Task: estimate the r2SCAN meta-GGA result for the (010) facet of Al3PAs2 (No. 44) (6.0 Å film).
Answer: electron affinity 5.01 eV

Q: What does SOGGA give for the (110) surface of CdHg2Se2Te (Cmc21) (6.6 Å film)?
A: The electron affinity is 4.15 eV.

Task: estimate the HSE06 hybrid DFT result for a neutral Te-site vacancy (3-fold site) in a sheet of Te2Se (48-atom cell) (remark: doubtful: the cells may differ in a second way, such as a distortion that only some of them made, so their differences needn't come from the stated change).
Answer: electron affinity 4.64 eV

Task: estimate the rev-vdW-DF2 result for a sheet of As5P (Aem2) (1 layer) (remark: doubtful).
Answer: electron affinity 4.05 eV

Q: What does r2SCAN meta-GGA give for the (100) facet of scandium tantalum oxide ScTaO4 (No. 31) (7.8 Å film)?
A: The electron affinity is 2.62 eV.

Task: estimate the HSE06 hybrid DFT result for the (11-20) surface of GaAl3PSb3 (R3m) (4.2 Å film).
Answer: electron affinity 3.53 eV

Task: estimate the r2SCAN+D3(BJ)-ATM result for the (100) facet of silver copper aluminum sulfide AgCuAl2S4 (No. 121) (10.6 Å film).
Answer: electron affinity 4.96 eV

Task: estimate the GGA-PBEsol result for Te replacing Se (site 1 of 3) in a sheet of Hf2SSe3 (1 in 18).
Answer: electron affinity 5.10 eV

Q: What does HISS give for the (110) facet of GaAlNP (No. 26) (15.2 Å film)?
A: The electron affinity is 3.70 eV.

Q: What does rVV10 give for a sheet of AlPS4 (C2/m) (3 layers)?
A: The electron affinity is 4.45 eV.

Q: What does r2SCAN meta-GGA give for the (100) facet of CaHOF (No. 31) (10.6 Å film)?
A: The electron affinity is 1.11 eV.

Q: What does r2SCAN meta-GGA give for the (0001) facet of sodium manganese chloride NaMnCl3 (No. 148) (12.3 Å film)?
A: The electron affinity is 3.71 eV.

Task: estimate the r2SCAN meta-GGA result for the (100) facet of cadmium mercury oxide Cd4HgO5 (No. 12) (4.8 Å film).
Answer: electron affinity 4.35 eV

Q: What does HISS give for the (100) facet of calcium titanium nitride CaTiN2 (No. 59) (5.4 Å film)?
A: The electron affinity is 1.53 eV.

Task: estimate the GGA-PBEsol result for the (11-20) facet of mercury tin sulfide HgSnS (No. 156) (9.9 Å film).
Answer: electron affinity 4.10 eV

Q: What does r2SCAN meta-GGA give for the (110) surface of Ag2CdGeSe2Te2 (Fmm2) (9.2 Å film)?
A: The electron affinity is 4.11 eV.

Q: What does MS-PBEl give for the (11-20) facet of Al4P3As (No. 156) (5.8 Å film)?
A: The electron affinity is 4.26 eV.

Q: What does BLYP give for the (100) facet of CdZn2SSe2 (No. 119) (10.0 Å film)?
A: The electron affinity is 3.93 eV.

Task: estimate the HSE03 result for the (010) facet of strontium calcium zinc phosphide SrCaZnP2 (No. 36) (8.0 Å film).
Answer: electron affinity 1.70 eV

Task: estimate the r2SCAN meta-GGA result for the (100) surface of KGeNO (Pca21) (8.6 Å film).
Answer: electron affinity 2.18 eV

Task: estimate the r2SCAN meta-GGA result for the (010) facet of lead copper fluoride PbCuF4 (No. 12) (11.5 Å film) (remark: doubtful: the cells may differ in a second way, such as a distortion that only some of them made, so their differences needn't come from the stated change).
Answer: electron affinity 6.12 eV

Task: estimate the r2SCAN+rVV10 result for the (11-20) facet of Al4P2AsSb (No. 156) (4.0 Å film).
Answer: electron affinity 3.69 eV

Q: What does r2SCAN+D3(BJ) give for a neutral S-on-Se antisite defect in a sheet of Pt2S3Se (36-atom cell) (remark: doubtful)?
A: The electron affinity is 4.53 eV.

Q: What does GGA-PBEsol give for the (100) facet of calcium zirconium vanadium oxide CaZrV2O8 (No. 119) (7.0 Å film)?
A: The electron affinity is 4.69 eV.

Task: estimate the TASK result for the (11-20) facet of tantalum aluminum nitride TaAlN2 (No. 156) (9.3 Å film).
Answer: electron affinity 2.45 eV

Task: estimate the HSE06 hybrid DFT result for the (001) surface of DyAgTe2 (P-421m) (4.7 Å film) (remark: doubtful).
Answer: electron affinity 3.70 eV

Q: What does r2SCAN+D3(BJ) give for a sheet of HfZrS3Te (Pm) (2 layers) (remark: doubtful)?
A: The electron affinity is 4.99 eV.

Task: estimate the r2SCAN meta-GGA result for the (010) facet of double perovskite Ca2FeMoO6 (5.5 Å film).
Answer: electron affinity 3.16 eV

Task: estimate the PBEsol+D3(BJ) result for the (110) facet of CsKSiH6 (No. 216) (5.7 Å film).
Answer: electron affinity 1.44 eV

Q: What does GGA-PBEsol give for the (100) facet of NaAgN2O4 (No. 43) (7.7 Å film)?
A: The electron affinity is 3.54 eV.

Task: estimate the HSE03 result for a two-dimensional (2D) nanosheet of indium gallium telluride InGa2Te3.
Answer: electron affinity 3.33 eV

Task: estimate the r2SCAN+D4 result for the (110) facet of cesium aluminum selenide CsAlSe2 (No. 40) (13.8 Å film).
Answer: electron affinity 2.30 eV